crystal	space group	system	functional	result
NdP₅	P2₁/m	-	r²SCAN	F_vib including zero-point energy at 50 K 49 meV atom⁻¹; F_vib including zero-point energy at 100 K 47 meV atom⁻¹; F_vib including zero-point energy at 200 K 34 meV atom⁻¹; F_vib including zero-point energy at 298 K 12 meV atom⁻¹; F_vib including zero-point energy at 600 K -95 meV atom⁻¹; F_vib including zero-point energy at 1000 K -294 meV atom⁻¹
ZnScGaO₄	Imma	temperature: 300 K	r²SCAN	phonon thermal conductivity 13 W m-1 K-1; lattice thermal conductivity without isotope scattering 13 W m-1 K-1; κ_ph with boundary scattering for 100 nm grains 6.6 W m-1 K-1; lattice thermal diffusivity α_L 4.6 mm²/s; volumetric heat capacity at constant volume 2.88 MJ/(m³ K); anharmonic phonon linewidth as a percentage of phonon frequency (weighted by heat capacity) 2.2